1. zinc-blende GaAs (F-43m), As antisite on the Ga site, charge +1, spin 1/2, about Td symmetry, nucleus: As with 4 As at 2.53 to 2.54 Å, part of the defect, 2.53 Å from the atom with the most spin: PBEsol on HSE06 geometries ⁷⁵As nuclear quadrupole coupling constant 0.00 MHz, Voronoi spin population of the atom 0.081 electrons